We ran r2SCAN+rVV10 on ZrSnSe4 (P-3m1, trigonal) and found that its volume per atom is 26.0 A^3/atom.
When ZrSi2O6 (C2/c) is calculated with HSE06, the theoretical band gap is 5.96 eV.
We ran r2SCAN+U on CeVO4F (Pnma, orthorhombic) (temperature: 300) and found that its r2SCAN+U Boltzmann-transport lattice thermal conductivity κ_l along the highest-κ direction at 300 K is 1.84 W/(m·K), its orientation-averaged κ_ph at 300 K with all elements monoisotopic (Boltzmann transport, r2SCAN with a Hubbard U correction) is 1.67 W/(m·K), its r2SCAN+U BTE 4ph share of heat-carrying phonon scattering at T = 300 K is 23.4 %, its Λ_50 (r2SCAN+U phonon BTE, 300 K) is 5.6 nm, its a-axis lattice thermal conductivity κ_lat at 300 K (r2SCAN+U, phonon BTE) is 1.84 W/(m·K) and its κ_lat,b (300 K, BTE, r²SCAN+U) is 1.38 W/(m·K).
We ran r2SCAN on MgHf2N3 (Pnma, orthorhombic) and found that its E_form is -1.77 eV/atom.
We ran G0W0 from r2SCAN (with r2SCAN's spin-orbit coupling added) on Ti3SnO8 (P2, monoclinic) and found that its theoretical minimum direct band gap (G0W0+SOC) is 3.72 eV and its theoretical ΔE_g (direct minus fundamental, SOC-corrected G0W0) is 0.00 eV.
When Tl2HfSeS2 (P21/m, monoclinic) is calculated with r2SCAN+rVV10, the E_form is -1.13 eV/atom.
When In2V2O7 (C2/m) is calculated with r2SCAN+U+rVV10, the volume per atom is 13.2 A^3/atom.
We ran r2SCAN+rVV10 on BiFeO (P2/c, monoclinic) and found that its maximum magnetic moment on an individual atom is 3.30 μB, its saturation magnetization is 0.00 T, its abs(P(E_F)) is 0.00 % and its energy gain of the FM state over the most stable alternative spin configuration is -64 meV per magnetic atom.
We ran a photodiode's simulation (drift-diffusion, with HSE06's gap and AMSET on r2SCAN's bands) on Na2Zn11Mo12O48 (P1, triclinic) and found that its photodiode cut-off frequency is 0.08 GHz, its η × f_3dB is 0.08 GHz, its photodiode saturation current density is 6.6 A/cm² and its QE at 193 nm is 100 %.
When TmIr3Ge7 (R-3c) is calculated with r2SCAN, the density is 11.33 g/cm3, the signed distance to the hull of all other phases (positive above) is 4 meV per atom and the density of states at the Fermi energy is 0.07 per eV per atom.
When ScHf3Si4 (Pm, monoclinic) is calculated with the bands' velocities (r2SCAN, with PBEsol's spin-orbit correction), the r²SCAN intraband plasma frequency with spin-orbit coupling correction, if any is 3.00 eV.
We ran r2SCANh on YMoF6 (R-3) and found that its maximum magnetic moment on an individual atom is 1.74 μB, its saturation magnetization is 0.00 T and its energy gain of the FM state over the most stable alternative spin configuration is -3 meV per magnetic atom.
We ran Boltzmann equation in the hybrid HSE06 on BaMnTeO6 (P312, trigonal) (temperature: 300) (remark: without scattering by spins) and found that its HSE06-BTE ⟨κ_l⟩ at 300 K is 8.36 W/(m·K), its smallest principal value of the HSE06 BTE lattice thermal conductivity tensor at 300 K is 4.56 W/(m·K) and its anisotropy factor κ_lat(max)/κ_lat(min) at T = 300 K from the BTE with the HSE06 hybrid functional is 2.25.
We ran r2SCAN+U on CaCoP2O7 (P-1, triclinic) and found that its magnetic moment is 0.00 Bohr magnetons per atom.
We ran r2SCAN+rVV10, at 300 K with vibrations on Ca5Al2Bi6 (Pbam) and found that its equilibrium volume at 300 K (r2SCAN + phonons) is 30.98 A^3/atom.
We ran r2SCAN on Ag2InBSe4 (I-4) and found that its largest principal value of the r2SCAN BTE lattice thermal conductivity tensor at 300 K is 0.58 W/(m·K).
We ran HSE06+D3 on CsKTe (P4/nmm, tetragonal) and found that its E_form is -1.20 eV/atom.
We ran r2SCAN on ReGe2 (C2/m) and found that its magnetic moment is 0.00 Bohr magnetons per atom.
When CdPb2As2 (R-3m) is calculated with r2SCAN+rVV10, the volume per atom is 26.4 A^3/atom.
We ran r2SCAN on CaMoN3 (C2/m, monoclinic) and found that its volume per atom is 14.0 A^3/atom.
When Cr5B2P (I4/mcm, tetragonal) is calculated with r2SCAN, the bulk modulus B is 176 GPa.
We ran HSE06 on SrMgCr(PO4)2 (P-1) (remark: with a line 85% as strong at 1070 cm⁻¹) and found that its HSE06 frequency of the most intense IR mode is 1020 cm^-1.
We ran r2SCAN on Cu2SiS3 (Cmc21, orthorhombic) (gap: G0W0, wavelength: 248, thickness: 500) and found that its theoretical Kane energy E_P of the lowest direct interband transition is 0.11 eV.
When Ag2InGaS4 (I-4) is calculated with r2SCANh, the E_form is -0.64 eV/atom.